Computed values

formula  symmetry  system  theory  remark  result
reactant complex of the gas-phase reaction MoOF4 + cyclo[NHSiH2NHSiH2] → MoO(cyclo[NSiH2NHSiH2])F3 + HF  -  singlet; second reactant: a molecular model of a silazane ring of two Si; surface modeled: silicon nitride  ωB97M-V//ωB97X-D3(BJ)  not checked against measurements; a structure keeps a stray imaginary mode  enthalpy at 298 K relative to the separated reactants -79.1 kJ/mol
MeSH adsorbed on bare α-Al2O3(0001)  -  adsorbed as the whole molecule, 0.73 per square nanometre  r2SCAN+rVV10  not checked against measurements  adsorption energy (negative if bound) -1.33 eV
the gas-phase reaction SiCl(CH3)3 + HOSiH2OSiH2OH → Si(CH3)3(OSiH2OSiH2OH) + HCl  -  second reactant: a molecular model of a pair of neighbouring silanols; surface modeled: silica  r2SCAN-D4//ωB97X-D3(BJ)  not checked against measurements  reaction enthalpy at 298 K -15.1 kJ/mol
free pair of neutral tin and osmium atoms  -  lowest electronic state found, relative to the separated-atom limit  scalar-relativistic ωB97M-V  not checked against measurements; lacks spin-orbit coupling, which matters here  interaction energy (1.1 Å apart) 189.1 eV; interaction energy (1.2 Å apart) 122.5 eV; interaction energy (1.3 Å apart) 79.51 eV; interaction energy (1.4 Å apart) 51.74 eV; interaction energy (1.5 Å apart) 33.78 eV; interaction energy (1.6 Å apart) 21.26 eV
the gas-phase dissociative ionization e⁻ + GaMe(PH3) → GaMe⁺ + PH3 + 2 e⁻  -  -  ωB97M-V//ωB97X-D3(BJ)  not checked against measurements  thermochemical threshold energy at 0 K 7.91 eV
gas-phase ligand-exchange TS for TiI4 + BCl3 → TiClI3 + BCl2I  -  step 1 of 2 along the singlet reaction coordinate  ωB97X-D3(BJ)  -  Ti-I distance (bond that the reaction breaks) 2.61 Å; Ti-I Mayer bond order (bond that the reaction breaks) 1.00; B-Cl distance (bond that the reaction breaks) 1.83 Å; B-Cl Mayer bond order (bond that the reaction breaks) 1.02; Ti-Cl distance (bond that the reaction forms) 2.70 Å; Ti-Cl Mayer bond order (bond that the reaction forms) 0.37
SrBi3 intermetallic  Pm-3m, #221  -  RPBE + Boltzmann transport with electron-phonon scattering  the same calculation in r2SCAN missed its lab check on Hall coefficients for a constant mean free path; without dispersion, so weakly bound layers or chains may lie too far apart  ordinary weak-field Hall coefficient at 295 K (negative if electron-like) 2.54 ×10⁻¹⁰ m³/C; phonon-limited Hall mobility at 295 K 7.1 cm²/(V s)
α-quartz O2Si  -  platinum interstitial (Pt_i), most favourable atomic arrangement for each defect charge  HSE06  the supercell may bias an open shell's anisotropy; not checked against measurements  slope of the formation energy with tensile biaxial strain in the (001) plane (charge +1, Fermi level at the valence band top) -72 meV/%; slope of the formation energy with tensile strain under uniaxial stress along [100] (charge +1, Fermi level at the valence band top, minimum over orientations) -50 meV/%; slope of the formation energy with tensile strain under uniaxial stress along [100] (charge +1, Fermi level at the valence band top, maximum over orientations) -14 meV/%